Computed values

r²SCAN predicts that monoclinic Li3Ni4CoO8 (C2/m, no. 12) (remark: only rough, in a semimetal) has a middle principal plasma frequency normalised by the highest of 0.96.
r2SCAN+rVV10 predicts that hexagonal Zr5Sn3Si (P63/mcm, no. 193) has a middle principal plasma frequency normalised by the highest of 0.56, a solar absorptance of a flat surface of 48 %, a visible light transmittance of a film 10 nm thick of 24 %, a plasmonic figure of merit −ε′/ε″ at 633 nm of 0.00, a power reflection coefficient at 633 nm of 53 % and a variation of reflectance R with polarisation at 633 nm of 0 points.
r²SCAN gives Chevrel-phase Mo3Se4 a middle principal plasma frequency normalised by the highest of 1, a solar absorptance of a flat surface of 63 %, a visible light transmittance of a film 200 nm thick of 0.00 %, a plasmonic figure of merit −ε′/ε″ at 555 nm of 0.00, a power reflection coefficient at 555 nm of 38 % and a variation of reflectance R with polarisation at 555 nm of 2 points.
r²SCAN gives tetragonal Nb7Mo5 (P4/mmm, no. 123) a middle principal plasma frequency normalised by the highest of 1, a solar absorptance of a flat surface of 32 %, a visible light transmittance of a film 10 nm thick of 16 %, a plasmonic figure of merit −ε′/ε″ at 633 nm of 0.14, a power reflection coefficient at 633 nm of 61 % and a variation of reflectance R with polarisation at 633 nm of 0 points.
r²SCAN predicts that cubic V3Fe (Pm-3n, no. 223) has a middle principal plasma frequency normalised by the highest of 1, a solar absorptance of a flat surface of 32 %, a visible light transmittance of a film 10 nm thick of 13 %, a plasmonic figure of merit −ε′/ε″ at 633 nm of 0.297, a power reflection coefficient at 633 nm of 68 % and a variation of reflectance R with polarisation at 633 nm of 0 points.
r2SCAN+rVV10 gives La3TeS2 (P-3m1) a middle principal plasma frequency normalised by the highest of 1 and a solar absorptance of a flat surface of 46 %.
r²SCAN predicts that full-Heusler Co2MnGa has a middle principal plasma frequency normalised by the highest of 1, a solar absorptance of a flat surface of 47 %, a visible light transmittance of a film 10 nm thick of 20 %, a plasmonic figure of merit −ε′/ε″ at 633 nm of 0.00, a power reflection coefficient at 633 nm of 45 % and a variation of reflectance R with polarisation at 633 nm of 0 points.
r²SCAN predicts that monoclinic Sm2RhCu (P21/m, no. 11) has a middle principal plasma frequency normalised by the highest of 0.93, a solar absorptance of a flat surface of 43 %, a visible light transmittance of a film 10 nm thick of 24 %, a plasmonic figure of merit −ε′/ε″ at 350 nm of 0.358, a power reflection coefficient at 350 nm of 53 % and a variation of reflectance R with polarisation at 350 nm of 5 points.
r²SCAN gives L10 MnGa (P4/mmm, no. 123) a middle principal plasma frequency normalised by the highest of 0.70, a solar absorptance of a flat surface of 45 %, a visible light transmittance of a film 10 nm thick of 27 %, a plasmonic figure of merit −ε′/ε″ at 300 nm of 0.43, a power reflection coefficient at 300 nm of 59 % and a variation of reflectance R with polarisation at 300 nm of 6 points.
r2SCAN+rVV10 gives monoclinic Zr4Co2In5 (P2/m, no. 10) a middle principal plasma frequency normalised by the highest of 0.62, a solar absorptance of a flat surface of 45 %, a visible light transmittance of a film 200 nm thick of 0.00 %, a plasmonic figure of merit −ε′/ε″ at 555 nm of 0.00, a power reflection coefficient at 555 nm of 52 % and a variation of reflectance R with polarisation at 555 nm of 2 points.
r²SCAN predicts that orthorhombic Cr3AlB4 (Pmmm, no. 47) (remark: only rough, in a semimetal) has a middle principal plasma frequency normalised by the highest of 0.90.
r²SCAN gives 1T-zirconium ditelluride (P-3m1, no. 164) a middle principal plasma frequency normalised by the highest of 1, a solar absorptance of a flat surface of 57 %, a visible light transmittance of a film 10 nm thick of 56 %, a plasmonic figure of merit −ε′/ε″ at 633 nm of 0.16, a power reflection coefficient at 633 nm of 49 % and a variation of reflectance R with polarisation at 633 nm of 28 points.
r²SCAN gives tetragonal Mn2Pd4InSb (P4/mmm, no. 123) a middle principal plasma frequency normalised by the highest of 1, a solar absorptance of a flat surface of 39 %, a visible light transmittance of a film 10 nm thick of 44 %, a plasmonic figure of merit −ε′/ε″ at 633 nm of 0.37, a power reflection coefficient at 633 nm of 50 % and a variation of reflectance R with polarisation at 633 nm of 4 points.
r²SCAN gives orthorhombic Nb4SiC2 (Cmcm, no. 63) a middle principal plasma frequency normalised by the highest of 0.93, a solar absorptance of a flat surface of 41 %, a visible light transmittance of a film 10 nm thick of 19 %, a plasmonic figure of merit −ε′/ε″ at 633 nm of 0.00, a power reflection coefficient at 633 nm of 59 % and a variation of reflectance R with polarisation at 633 nm of 8 points.
r²SCAN predicts that cubic Sc2OsPb (Fm-3m, no. 225) has a middle principal plasma frequency normalised by the highest of 1, a solar absorptance of a flat surface of 46 %, a visible light transmittance of a film 10 nm thick of 23 %, a plasmonic figure of merit −ε′/ε″ at 633 nm of 0.00, a power reflection coefficient at 633 nm of 42 % and a variation of reflectance R with polarisation at 633 nm of 0 points.
r²SCAN predicts that tetragonal Zr5VSb2 (I4/mcm, no. 140) has a middle principal plasma frequency normalised by the highest of 0.50, a solar absorptance of a flat surface of 44 %, a visible light transmittance of a film 10 nm thick of 25 %, a plasmonic figure of merit −ε′/ε″ at 633 nm of 0.00, a power reflection coefficient at 633 nm of 54 % and a variation of reflectance R with polarisation at 633 nm of 2 points.
r²SCAN gives rhombohedral Th2GeBr2 (R-3m, no. 166) a middle principal plasma frequency normalised by the highest of 1, a solar absorptance of a flat surface of 63 %, a visible light transmittance of a film 10 nm thick of 63 %, a plasmonic figure of merit −ε′/ε″ at 633 nm of 0.00, a power reflection coefficient at 633 nm of 23 % and a variation of reflectance R with polarisation at 633 nm of 22 points.
r2SCAN+rVV10 gives MnAu8 (I4/mmm) a middle principal plasma frequency normalised by the highest of 0.94, a solar absorptance of a flat surface of 26 %, a visible light transmittance of a film 10 nm thick of 42 %, a plasmonic figure of merit −ε′/ε″ at 1550 nm of 2.48, a power reflection coefficient at 1550 nm of 93 % and a variation of reflectance R with polarisation at 1550 nm of 1 points.
r²SCAN gives cubic V3Zn2N (P4132, no. 213) (remark: only rough, in a semimetal) a middle principal plasma frequency normalised by the highest of 1.
r²SCAN predicts that Hf9W4Se (P63/mmc) has a middle principal plasma frequency normalised by the highest of 0.93, a solar absorptance of a flat surface of 45 %, a visible light transmittance of a film 200 nm thick of 0.00 %, a plasmonic figure of merit −ε′/ε″ at 555 nm of 0.00, a power reflection coefficient at 555 nm of 54 % and a variation of reflectance R with polarisation at 555 nm of 0 points.
r²SCAN predicts that tetragonal SmAu2Si2 (I4/mmm, no. 139) has a middle principal plasma frequency normalised by the highest of 0.99, a solar absorptance of a flat surface of 45 %, a visible light transmittance of a film 10 nm thick of 25 %, a plasmonic figure of merit −ε′/ε″ at 633 nm of 0.00, a power reflection coefficient at 633 nm of 49 % and a variation of reflectance R with polarisation at 633 nm of 4 points.
r²SCAN gives Hf2Ta2Al3 (P6/mmm) a middle principal plasma frequency normalised by the highest of 1, a solar absorptance of a flat surface of 38 %, a visible light transmittance of a film 200 nm thick of 0.00 %, a plasmonic figure of merit −ε′/ε″ at 555 nm of 0.18, a power reflection coefficient at 555 nm of 62 % and a variation of reflectance R with polarisation at 555 nm of 1 points.
r2SCAN+rVV10 predicts that orthorhombic Ta13W3 (Amm2, no. 38) has a middle principal plasma frequency normalised by the highest of 0.97, a solar absorptance of a flat surface of 34 %, a visible light transmittance of a film 10 nm thick of 32 %, a plasmonic figure of merit −ε′/ε″ at 1064 nm of 3.16, a power reflection coefficient at 1064 nm of 91 % and a variation of reflectance R with polarisation at 1064 nm of 2 points.
r²SCAN predicts that trigonal Mn2Fe3Al4 (P-3m1, no. 164) has a middle principal plasma frequency normalised by the highest of 0.99, a solar absorptance of a flat surface of 42 %, a visible light transmittance of a film 200 nm thick of 0.00 %, a plasmonic figure of merit −ε′/ε″ at 555 nm of 0.00, a power reflection coefficient at 555 nm of 42 % and a variation of reflectance R with polarisation at 555 nm of 5 points.